{"compound": "Ca₂Pd₆Si", "space_group": "#166", "method": "PET-OMat-S (machine-learned potential)", "remark": "doubtful", "cell volume per atom [Å³ per atom]": 17.9}
{"compound": "FePdSb₄(010) surface", "space_group": "#14", "system": "9.5 Å slab", "method": "GGA-PBEsol", "remark": "doubtful: the cells may differ in a second way, such as a distortion that only some of them made, so their differences needn't come from the stated change", "density of electronic states g(E) within roughly 0.2 eV on either side of the Fermi level [states/eV per atom]": 0.585}
{"compound": "Ra₂FeTaO₆", "space_group": "#225", "system": "neutral O monovacancy (VO), calculated in a cell of 40 atoms", "method": "GGA-PBEsol", "remark": "not the ground state", "calculated HOMO-LUMO gap [eV]": 0.000}
{"compound": "hexagonal gallium(III) phosphide", "system": "substitutional Co on the Ga site (CoGa), 1 of 18 replaced", "method": "LDA", "M_tot per cell [μB]": 1.985, "largest single-site spin moment (m_max) [μB]": 1.295}
{"compound": "NbCu2", "space_group": "P6/mmm", "method": "optB86b-vdW", "density of electronic states g(E) within roughly 0.2 eV on either side of the Fermi level [states/eV per atom]": 0.308, "Fermi velocity averaged over the Fermi surface [10⁵ m/s]": 5.398}
{"compound": "A15 Mo₃Sn", "system": "substitutional Mg on the Mo site (MgMo), 1 of 24 replaced", "method": "r²SCAN", "ΔE_sub [eV]": 0.78}
{"compound": "KBaSb", "space_group": "P63/mmc", "system": "(10-10) surface, 10.3 Å film", "method": "PET-OMAD-S (machine-learned potential)", "γ_surf [J m⁻²]": 0.68}
{"compound": "Au₂Cl₃F", "space_group": "#5", "method": "HSE06+D3(BJ)", "remark": "doubtful: the cell and its end members may not have kept one structure", "mixing energy relative to AuF₂ and AuCl₂ in the Cmce structure [meV atom⁻¹]": -34.91}
{"compound": "Sr₂Au₂Sb", "space_group": "#12", "system": "neutral Au self-interstitial (Auᵢ), supercell size: 30 atoms, reference: pure elements", "method": "GGA-PBEsol", "remark": "doubtful: it relaxed to a cell whose proportions differ from the given one's by over 8%", "E_f [eV]": 0.73}
{"compound": "Rb₂CdSnTe₄", "space_group": "#121", "system": "neutral F interstitial (Fᵢ), supercell size: 32 atoms, reference: pure elements", "method": "GGA-PBEsol", "remark": "doubtful", "E_f [eV]": -2.00}
{"compound": "Sc₂Ir₃Ga(101̄0) surface", "space_group": "#164", "system": "7.6 Å slab", "method": "HSE", "WF [eV]": 3.94}
{"compound": "Hf8C3N3S2", "space_group": "P-3m1", "system": "neutral Hf vacancy (next to 6 N), 48-atom cell, from the pure elements", "method": "MS1", "remark": "doubtful: it includes the strain energy of another functional's geometry", "E_f [eV]": 1.82}
{"compound": "ScZr₃Zn₈", "space_group": "#156", "system": "neutral antisite Zn on the Zr sublattice (ZnZr) (next to 3 Sc, 12 Zn and 1 Zr), calculated in a cell of 36 atoms", "method": "SG4", "density of electronic states g(E) within roughly 0.4 eV on either side of the Fermi level [states/eV per atom]": 0.808}
{"compound": "Co₃Pt₄Cu(110) surface", "space_group": "#123", "system": "9.5 Å slab", "method": "optB88-vdW", "calculated bandgap energy [eV]": 0.00}
{"compound": "MgSc₂O(112̄0) surface", "space_group": "#160", "system": "9.6 Å slab", "method": "HSE", "remark": "doubtful: it includes the strain energy of another functional's geometry", "γ_surf [J m⁻²]": 1.09}
{"compound": "HfAgZn", "space_group": "I4mm", "system": "(100) surface, 7.6 Å film", "method": "r²SCAN", "WF [eV]": 3.94}
{"compound": "Au₅Ag₆Cu", "space_group": "#71", "method": "LDA", "density of electronic states g(E) within roughly 0.4 eV on either side of the Fermi level [states/eV per atom]": 0.268}
{"compound": "Ba₅Hf₄S₁₃", "space_group": "#139", "system": "substitutional Rb on the Ba site (RbBa) (site 2 of 3), 1 of 10 replaced", "method": "PET-OMat-S (machine-learned potential)", "ΔE_sub [eV]": 2.47}
{"compound": "B20 CoSi", "space_group": "P213", "system": "Ag substituting for Si, 12.5% Ag", "method": "r²SCAN", "unit-cell parameter a [Å]": 4.452, "average bond length at the dopant site (13 nearest neighbors) [Å]": 2.619, "change in cell volume per atom [%]": 4.780}
{"compound": "TaNb2Mo5", "space_group": "I4/mmm", "system": "(100) surface, 6.7 Å film", "method": "HSE12s", "density of electronic states g(E) within roughly 0.2 eV on either side of the Fermi level [states/eV per atom]": 0.950}
{"compound": "KTl", "system": "(11-20) film, about 11 Å thick, with Hg for the outermost Tl", "method": "GGA-PBEsol", "remark": "doubtful: the cells may differ in a second way, such as a distortion that only some of them made, so their differences needn't come from the stated change", "mean nearest-neighbor separation [Å]": 3.291, "thickness d from the bottommost to the topmost atom [Å]": 8.924, "distance from a substituent to the closest unsubstituted atom of the slab [Å]": 2.956}
{"compound": "Sc₃CoIn₃Ge₂", "space_group": "#157", "system": "substitutional Pb on the Ge site (PbGe), 1 of 6 replaced", "method": "LDA", "density of electronic states g(E) within roughly 0.4 eV on either side of the Fermi level [states/eV per atom]": 0.490}
{"compound": "Mn₂PtAg", "space_group": "#22", "method": "SOGGA11", "cell volume per atom [Å³ per atom]": 16.0}
{"compound": "ScIn₂AlN₄", "space_group": "#82", "method": "PET-OMat-S (machine-learned potential)", "cell volume per atom [Å³ per atom]": 14.2}
{"compound": "Mg₂Cd₃ZnTe₆", "space_group": "#8", "system": "neutral Mg monovacancy (VMg) (site 2 of 2), supercell size: 36 atoms, reference: pure elements", "method": "HSE", "remark": "doubtful: it includes the strain energy of another functional's geometry", "E_f [eV]": 4.62}
{"compound": "IrCuZn₆", "space_group": "#25", "system": "substitutional Hg on the Zn site (HgZn) (site 1 of 4), 1 of 24 replaced", "method": "r2SCAN+SOC", "density of electronic states g(E) within roughly 0.4 eV on either side of the Fermi level [states/eV per atom]": 0.287}
{"compound": "LaNi₂Zn₅(010) surface", "space_group": "#71", "system": "10.8 Å slab", "method": "r2SCAN+rVV10", "γ_surf [J m⁻²]": 1.47}
{"compound": "GaAl₂PSb₂", "space_group": "#156", "system": "neutral antisite P on the Sb sublattice (PSb) (next to 3 Al and 1 Ga), supercell size: 54 atoms, reference: pure elements", "method": "PET-MAD-S 1.6+D3(BJ) (machine-learned potential)", "E_f [eV]": -0.83}
{"compound": "NiPt(112̄0) surface", "space_group": "#156", "system": "8.0 Å slab", "method": "r²SCAN", "density of electronic states g(E) within roughly 0.2 eV on either side of the Fermi level [states/eV per atom]": 0.780, "spin polarisation near the Fermi level [%]": -56.54, "largest single-site spin moment (m_max) [μB]": 1.256}
{"compound": "Sc₂CoSi₂", "space_group": "#127", "system": "neutral Sc monovacancy (VSc), calculated in a cell of 30 atoms", "method": "r2SCAN+rVV10", "density of electronic states g(E) within roughly 0.4 eV on either side of the Fermi level [states/eV per atom]": 0.651}
{"compound": "GaAl₃N₃As", "space_group": "#156", "method": "HSE", "calculated bandgap energy [eV]": 0.00}
{"compound": "CdS (cadmium sulphide)", "space_group": "#160", "system": "substitutional Bi on the S site (BiS) (site 3 of 3), 1 of 12 replaced", "method": "rMGGAC", "remark": "doubtful", "M_tot per cell [μB]": 0.998}